DFT results

NaSCN (space group Pnma), (011) surface / r²SCAN+rVV10 / surface formation energy 0.20 J m⁻²
(20-1)-oriented Pd₅Si₂ surface (space group C2/c) / r2SCAN / surface formation energy 1.50 J m⁻²
(10-11)-oriented NiMo₁₇N₃₆ surface (space group R3m) / r2SCAN / surface formation energy 2.39 J m⁻²
(001)-oriented Zr₄AlN₂ surface (space group Cmcm) / r²SCAN+rVV10 / surface formation energy 2.18 J m⁻²
(001)-oriented Ba₈Ta₇ReO₁₆N₈ surface (space group P4mm) / r2SCAN (remark: may be polar) / surface formation energy 1.06 J m⁻²
(103)-oriented Mg₂RhAg surface (space group P4/mmm) / r2SCAN / surface formation energy 1.22 J m⁻²
(112)-oriented Ta₄AlGe surface (space group I422) / r2SCAN / surface formation energy 2.30 J m⁻²
(001)-oriented scheelite-type potassium pertechnetate surface / r2SCAN / surface formation energy 0.20 J m⁻²
(110)-oriented CdGa₄Sb₄Se surface (space group Imm2) / r2SCAN / surface formation energy 0.62 J m⁻²
(100)-oriented rocksalt tantalum carbide surface / r2SCAN / surface formation energy 1.68 J m⁻² [measured: TaC (phase not stated): mean surface energy = 1.29 J/m² (1373 K)]
(101)-oriented CaGaP surface (space group Pnma) / r²SCAN+rVV10 / surface formation energy 0.94 J m⁻²
HfZrO4 (space group P21), (11-1) surface / r2SCAN / surface formation energy 1.41 J m⁻²
Fe3Rh4Si (space group I4/mmm), (112) surface / r2SCAN / surface formation energy 2.15 J m⁻²
(11-20)-oriented La₃Au₄ surface (space group R-3) / r2SCAN / surface formation energy 0.90 J m⁻²
(110)-oriented Mg₄PdGa₃ surface (space group Pmm2) / r2SCAN (remark: perhaps lowered by a distortion) / surface formation energy 0.77 J m⁻²
(1-10)-oriented Ba₁₇GaCr₁₂S₃₆ surface (space group P1) / r2SCAN / surface formation energy 0.67 J m⁻²
Cs2AgTaS4 (space group Fddd), (013) surface / r2SCAN / surface formation energy 0.18 J m⁻²
(100)-oriented Ba₄VN₄ surface (space group P-1) / r2SCAN / surface formation energy 0.43 J m⁻²
(10-17)-oriented KSbTe₂ surface (space group R-3m) / r2SCAN / surface formation energy 0.24 J m⁻²
CaMn4Al8 (space group I4/mmm), (101) surface / r2SCAN / surface formation energy 1.47 J m⁻²
(11-20)-oriented SrPd₃Zn₂ surface (space group P6/mmm) / r2SCAN / surface formation energy 1.25 J m⁻²
(0001)-oriented LuNi₄B surface (space group P6/mmm), nonmagnetic calculation / RPBE / surface formation energy 1.66 J m⁻²
(110)-oriented Li₂BaSrH₆ surface (space group P4/mmm) / r2SCAN / surface formation energy 0.62 J m⁻²
(310)-oriented ordered Hf₀.₈Zr₀.₂N surface (space group I4/m) / r2SCAN / surface formation energy 1.63 J m⁻²
(001)-oriented Ba₄MgSn₁₁O₁₆ surface (space group Pm) / r2SCAN / surface formation energy 0.39 J m⁻²
(021)-oriented Ba₂GaN surface (space group Cmcm) / r2SCAN / surface formation energy 0.23 J m⁻²
(112)-oriented ordered Zr₀.₇₅Ti₀.₂₅O₂ surface (space group I-42m) / r2SCAN / surface formation energy 1.34 J m⁻²
(31-3)-oriented Nb₅Mo surface (space group C2/m) / r2SCAN / surface formation energy 2.35 J m⁻²
AgCdAlTe3 (space group Cc), (111) surface / r²SCAN+rVV10 / surface formation energy 0.45 J m⁻²
C₆O₂F₄ (fluoranil) (space group P2₁/c), (11-1) surface / r²SCAN+rVV10 / surface formation energy 0.17 J m⁻²
Ti7Ta8PtC16 (space group P-1), (30-2) surface / r2SCAN / surface formation energy 1.55 J m⁻²
Zr3ZnN (space group Cmcm), (130) surface / LDA / surface formation energy 1.99 J m⁻²